DFT results

| formula | symmetry | case | theory | remark | result |
|---|---|---|---|---|---|
| AgCu5 | P4/mmm | (110) face, 5.6 Å film | DFT (LDA) | - | work function 4.70 eV |
| MnFe2Ni | I4/mmm | (100) surface, 3.5 Å film | DFT-HSE06 | - | work function 3.91 eV |
| scheelite zirconium orthogermanate | - | Rh incorporated on the Zr sublattice, 1 in 8 | r2SCAN+rVV10 | - | substitutional energy 11.52 eV |
| macedonite (lead(II) titanate) | - | Ru incorporated on the Ti sublattice, 1 in 8 | r2SCAN+rVV10 | - | calculated maximum gap around the Fermi energy 0.685 eV; calculated ε(lowest unoccupied) − ε(highest occupied) 0.685 eV |
| HfCo2P2 | P-3m1 | (10-11) surface, 13.9 Å film | DFT-r2SCAN | - | average nearest-neighbor distance ⟨dNN⟩ 2.240 Å; distance between the top and bottom atomic planes of the slab 12.35 Å; min. internuclear distance 2.100 Å |
| Sn5Ge7 | P2 | In substituting for Ge (site 4 of 4), 1 in 14 | MACE-MPA-0 (machine-learned potential) | - | substitutional energy 0.24 eV |
| calcium thiosilicate | Ama2 | neutral Si-on-S antisite defect (5-fold site), 28-atom cell | TASK | - | total spin moment ms of the cell 2 μ_B; max. atomic spin moment ms 0.520 μ_B |
| Ba2PtPd | - | (100) film, about 11 Å thick (on the ordered crystal's own axes), with Au for the outermost Pd | DFT-r2SCAN | - | mean density of states in a window of roughly ±0.2 eV centred on EF 0.403 states/eV per atom |
| Cs2Li2TiO4 | P-1 | neutral missing O atom (site 3 of 4), 36-atom cell, from the pure elements | DFT-r2SCAN | - | defect formation energy 6.42 eV |
| cubic perovskite SrFeO3 | Pm-3m | In substituting for Fe, 1 in 7 | DFT (LDA) | doubtful: it includes the strain energy of another functional's geometry | substitutional energy 1.41 eV |
| Hg2SiTe4 | I-42m | - | DFT-r2SCAN | - | cell volume per atom 34.7 Å^3/atom |
| Ca5In2 | C2/c | Zn substituting for In, 1 in 8 | DFT (LDA) | - | mean density of states in a window of roughly ±0.4 eV centred on EF 0.729 states/eV per atom |